Calculated properties

Si$_{5}$C in P3m1, no. 156 by RPA@r2SCAN → E$_{f}$ 0.27 eV atom⁻¹
Ca$_{4}$N$_{2}$ClI in R$\bar{3}$m, no. 166, +1.2% biaxial strain in the (11-20) plane by GAM → calculated bandgap energy 2.20 eV